First-principles data

Calculations on the (111) surface of AcPd (space group Cmcm) with r²SCAN+rVV10 yield a γ_surf of 0.96 J/m^2.
Calculations on the (101) surface of BiSCl (space group P21/m) with r²SCAN+rVV10 yield a γ_surf of 0.33 J/m^2.
Calculations on a (1 1 0)-oriented Pb₃Ca surface (space group Pm3̄m) with DFT-PBE yield a γ_surf of 0.49 J/m^2.
With r²SCAN+rVV10, we obtain for the (001) surface of ThSi2 (space group I41/amd) a γ_surf of 1.16 J/m^2.
Calculations on the (101) surface of ThRuB2 (space group Pnma) with DFT-PBE yield a γ_surf of 1.80 J/m^2.
With DFT-PBE, we obtain for the (110) surface of CaYPd2 (space group Fm-3m) a γ_surf of 0.84 J/m^2.
With r²SCAN+rVV10, we obtain for the (011) surface of SnGeSeS (space group P21/m) a γ_surf of 0.38 J/m^2.
Calculations on the (0001) surface of 2H-WS2 (space group P63/mmc) with r²SCAN+rVV10 yield a γ_surf of 0.12 J/m^2.
With DFT-PBE, we obtain for a (112̄0)-oriented In₃Pt₂ surface (space group P3̄m1) a γ_surf of 0.77 J/m^2.
Calculations on a (0 0 1)-oriented OsTa₂ surface (space group P4/nmm) with DFT-r2SCAN yield a γ_surf of 2.42 J/m^2.
With r²SCAN+rVV10, we obtain for the (310) surface of Yb2MgSi2 (space group P4/mbm) a γ_surf of 1.41 J/m^2.
Calculations on a (1 1 2)-oriented RhCoO₃ surface (space group Pna2₁) (spin-restricted) with DFT-r2SCAN (remark: may be polar) yield a γ_surf of 2.10 J/m^2.
Calculations on a (3 1 0)-oriented Pb₂TlCl₇ surface (space group C2/m) with r²SCAN+rVV10 yield a γ_surf of 0.27 J/m^2.
Calculations on a (2 0 1)-oriented Ga₂Th₃ surface (space group P4/mbm) with DFT-PBE yield a γ_surf of 1.09 J/m^2.
Calculations on the (110) surface of BaRu4B4 (space group P42/n) with DFT-r2SCAN yield a γ_surf of 1.53 J/m^2.
With DFT-PBE, we obtain for a (1 0 0)-oriented NaCl-type thorium monoantimonide surface a γ_surf of 0.60 J/m^2.